Li1 Ni4 O5 (C2/m, monoclinic) | r²SCAN | shear modulus 97 GPa | Young's modulus 248 GPa